| compound | space group | theory | modulus of rigidity (G) [GPa] | E-modulus [GPa] |
|---|---|---|---|---|
| Cr4As2O9 | P321 | r2SCAN+rVV10 | 36 | 89 |